VASP (PBE+U) predicts that C in GaN has a defect energy level relative to the valence band maximum of 0.8810 eV, a log10 hole capture coefficient of -6.81 cm³/s, a T_peak (DLTS) of 402 K and a PL emission energy of 2.05 eV.